DFT results

| formula | symmetry | method | average electron effective mass [mₑ] |
|---|---|---|---|
| cubic Cs4SnS4 | #215 | PW91 | 0.45 |